[DFT (r2SCAN)] Sr(BrO3)2 [Cc, monoclinic]: calculated direct band gap deformation potential ∂E_g,dir/∂ln V = 2.04 eV, modulus of hydrostatic compression = 31.0 GPa
[r2SCAN+rVV10] RbGdZnTe3 [Cmcm]: calculated direct band gap deformation potential ∂E_g,dir/∂ln V = 0.79 eV, slope of ln(magnetic moment) vs. ln(volume) = 0.01, modulus of hydrostatic compression = 21.4 GPa